Computed values

BaRu2Xe5F22 (Fmmm) by HSE06 => calculated bandgap energy 3.36 eV
AuGeSi (Pmm2) by r2SCAN => DOS(E_F) (with SOC) 0.17 per eV per atom
ordered SrMg2.5Zn1.5 (Cmc2_1) by r2SCAN => average Bader volume per Sr atom 21.4 Å^3, average Bader volume per Mg atom 13.9 Å^3, average Bader volume per Zn atom 45.1 Å^3
AuRh2S4 (Fd-3m) by r2SCAN => ħω_p 1.98 eV, RMS Fermi velocity 1.83 ×10⁵ m/s, electrical resistivity times electron MFP 24.4 ×10⁻¹⁶ Ω m²